[LAK ΔSCF on r²SCAN geometries] amorphous InGaZnO4, In atom (with a share of the trapped electrons; neighbours O at 2.18, 2.32 and 2.46 Å; nearest metal Zn at 3.08 Å; 2.35 Å from the defect) at an O vacancy holding two H (charge 0; as one H on metal and a hydroxyl; the missing O was bonded to 3 In; nearest metals In at 2.0 Å, In at 2.1 Å, In at 2.3 Å, Zn at 3.0 Å and Zn at 3.2 Å) (remark: not checked against measurements; a learned potential made the glass; it may ionize in a larger cell; includes a lasting rearrangement of the glass): ΔBE(In 3d) relative to the In mean in the defect-free film = -0.85 eV
[transition-state theory on r²SCAN+rVV10] a-SiO2 (normal density, bond-switching model), one Kr atom, passing through a ring of 7 Si and 7 O at one periodic cell's bottleneck, centred 2.22 Å from the nearest atom of the undisturbed structure, closest contact 2.69 Å between Kr of the gas and O of the glass (remark: this method missed its lab check on average over such films; the glass is a bond-switching model; uncertain by an order of magnitude or more; this model of silica is too open, and so too permeable): cell-specific log10 permeability (mol/(m s Pa), dilute gas, T = 25 °C) = -48.8, cell-specific log10 permeability (mol/(m s Pa), dilute gas, T = 200 °C) = -36.2, cell-specific log10 permeability (mol/(m s Pa), dilute gas, T = 400 °C) = -29.7, cell-specific log10 permeability (mol/(m s Pa), dilute gas, T = 900 °C) = -23.2
[DD-PBE0 on HSE06 geometries] monoclinic HfO2, Zr_Hf, charge -1, spin 1/2, about C1 symmetry, nucleus: Hf with 7 O at 2.06 to 2.25 Å, 3.41 Å from the atom with the most spin (remark: hardly checked against measurements for such a metal; the orbital term is left out, and may be large; the isotropic part lacks core polarization): ¹⁷⁷Hf Fermi contact hyperfine interaction = 13.2 MHz, dipolar ¹⁷⁷Hf hyperfine coupling constant T (A∥ = a_iso + 2T) = -0.73 MHz
[r²SCAN+rVV10] bare ruthenium (0001) substrate, band of the in-plane vibration of H bonded to three Ru (the higher in wavenumber of 2 such; one mode per cell) at the reacting site after the step EtSH → SEt* + H* (EtSH dissociates at a bond to H), 1.0 nm² supercell (remark: not checked against measurements; the product may have lower forms): IR intensity per cell from the dynamic dipole normal to the surface = 0.5 km/mol
[r2SCAN] amorphous InGaZnO_x (In/Ga/Zn molar ratio 1/2/1), O atom (bonded to 2 Ga and 1 Zn; 3.92 Å from the defect) at an O vacancy holding one H (charge +1; as H on metal; the missing O was bonded to 1 In and 2 Ga; nearest metals Ga at 1.8 Å, In at 1.9 Å, Ga at 2.2 Å, Ga at 3.6 Å and Ga at 3.7 Å) (remark: not checked against measurements; a learned potential made the glass; includes a lasting rearrangement of the glass; without the cell's charged background, about 0.2 eV higher per unit of positive charge; with the core hole its sign may differ): O 1s BE shift (initial state only) vs. mean O BE of the defect-free film = -0.37 eV, initial-state ΔBE(O 1s) vs. the same atom without the defect = -0.15 eV
[r²SCAN+rVV10] SiI4 at the mono-H-terminated Si(111) surface, one H per topmost Si, molecular adsorption, coverage 0.87 nm⁻²: energy cost of deforming the surface to its adsorbed geometry = 0.00 eV, adsorbate strain energy (distortion/interaction analysis) = 0.00 eV, adsorbate-slab interaction energy, excluding deformation energies = -0.41 eV, nonlocal correlation contribution to the adsorption energy (dispersion) = -0.34 eV, ΔE_ZPE on adsorption = 0.01 eV, highest harmonic wavenumber of the adsorbate = 407 cm⁻¹
[r2SCAN] amorphous InGaZnO_x (In/Ga/Zn molar ratio 3/1/1), O atom (bonded to 3 In and 1 Ga; 3.80 Å from the defect) at interstitial H (charge +1; as a hydroxyl; nearest metals In at 2.6 Å, Zn at 2.7 Å, In at 2.7 Å, Ga at 2.7 Å and In at 2.8 Å) (remark: such values missed their lab check; a learned potential made the glass): ¹⁷O NMR quadrupolar coupling parameter C_Q = 2.81 MHz, asymmetry parameter η of the electric field gradient tensor = 0.54
[B2GP-PLYP-D3(BJ)//ωB97X-D3(BJ)] gas-phase ion-pair formation e⁻ + Co(CO)(NO)(SMe2) → Co(NO)(SMe2)⁻ + CO⁺ + e⁻ (remark: not checked against measurements): thermochemical reaction threshold ΔE(0 K) = 15.73 eV